DFT-r2SCAN predicts that a (001) slab of LaPtGe2 (space group Cmcm) (4.4 Å film) has an average DOS within approximately ±0.2 eV of the Fermi level of 0.856 states/eV per atom. DFT-HSE06 gives a Ru_{Fe} center in ScFe4P2 (space group P42/mnm) (1 in 16) (remark: doubtful: it includes the strain energy of another functional's geometry) a ΔE_sub of 0.00 eV. DFT-HSE06 predicts that Gd3YSc4O12 (space group Pm) has a harmonic mean of the directional hole effective masses of 0.979 m0, a maximum spin magnetic moment on a single atom of 6.931 μ_B and an energy of mixing ΔE_mix (reference states: GdScO3 and YScO3, both in space group Pnma) of 0.581 meV atom⁻¹. DFT-r2SCAN predicts that a H_{i}^× center in stillwellite-type strontium borophosphate (24-atom cell) has a net magnetic moment of the simulation cell (spin only) of 1 μ_B. DFT-PBEsol gives Ti4Nb2Ni9 (space group Cm) an enthalpy of formation of -0.30 eV per atom. PET-MAD-S 1.6 (machine-learned potential) predicts that Rb2WClI4Br (space group I4mm) has a cell volume per atom of 37.2 Å³/atom. DFT-PBEsol predicts that a V_{S}^× center (site 4 of 4) in PbSn2ZnS4 (space group Cm) (32-atom cell) has a calculated largest Eg near the Fermi energy of 0.471 eV and a calculated gap between the highest occupied and lowest unoccupied levels of 0.471 eV. DFT-HSE06 gives MgAg2SiTeS3 (space group Cm) an average electron effective mass of 0.23 m0.